Simulation summary

## orthorhombic ordered LaPdSi1.5Ge0.5 (Amm2)
optB88-vdW results
remark: doubtful: it includes the strain energy of another functional's geometry
excess enthalpy over a mechanical mixture of Cmcm LaPdGe2 and Cmcm LaPdSi2: -5.725 meV per atom